Calculations on the reaction CBr4(g) → CBr3* + Br* (dissociative adsorption; CBr3 goes to the Sb atom and Br to the In atom) at two bonded surface atoms (bare In and bare Sb) on clean InSb (110) facet (surface cell area 1.80 nm²) with r2SCAN+rVV10 (remark: its electronic state is in doubt) yield a ΔE_ZPE of the barrier from an intermediate of 0.03 eV and a ZPE(TS) − ZPE(separated reactants) of -0.02 eV.
Calculations on Rh_6/SiO₂(101) (α-cristobalite, 4.9 NH₂ nm⁻²) (most stable three-dimensional or standing geometry) with r2SCAN+rVV10 (remark: may include a change of the surface itself; the surface is metastable, as it has a lower form) yield a shortest intracluster Rh–Rh distance of 2.43 angstrom, a nearest-neighbour distance to surface N of 2.23 angstrom, a qB(cluster) of -0.16 e, a Σm_Hirshfeld over the cluster atoms (spin only) of 7.8 μB and an energy to detach the cluster from the support with its shape held frozen (positive if bound) of 3.23 eV.